Calculated properties

GdPd9P5 (space group P63/mmc) / PBE+U / magnetic moment: 0.49 μB/atom
Sb2SSeTe (space group R3m), -1.5% biaxial strain in the (0001) plane / PET-MAD-S 1.6+D3(BJ) (machine-learned potential) / volume: 27.5 Å³/atom